First-principles data

formula, system, method, remark, lower limit on the imaginary-mode frequency ν_i at the saddle point [1/cm]
a-SiO2 (4.1 OH/nm²), "etch step (*O)SiF3 + PF5(g) → *OPF4 + SiF4(g) (PF5 breaking the last Si-O back bond; once the site has reacted with 2 HF), Si site with initial Si-F bond lengths of 1.56, 1.57 and 1.57 Å and Si-O of 1.60 Å, cleavage of the 1.60 Å bond, 1.45 nm² surface cell", r²SCAN+rVV10, "one patch of a glass that a learned potential made; one site of one small amorphous model; the surface is metastable, as it has a lower form; so low a frequency is only rough", 81
(111) surface of silicon with every outermost atom terminated by a single hydrogen atom, "etch step (*Si)SiH2Cl → *SiCl + SiH2(g) (SiH2 leaving), computational cell spanning 1.15 nm² in the surface plane", r²SCAN+rVV10, the saddle covers only part of the step; the saddle may be that of another motion; so low a frequency is only rough, 52